Task: estimate the HSE12 result for a neutral Hf vacancy (site 1 of 2) in Hf3SnO8 (space group C2/m) (36-atom cell) (remark: doubtful).
Answer: calculated largest Eg near the Fermi energy 2.578 eV

Task: estimate the PBEsol result for a tellurium substitutional on antimony (next to 1 Al, 2 Ga and 1 In) in InGa4AlSb6 (space group P2, No. 3) (1 in 24) (remark: doubtful).
Answer: substitution energy E_sub -0.07 eV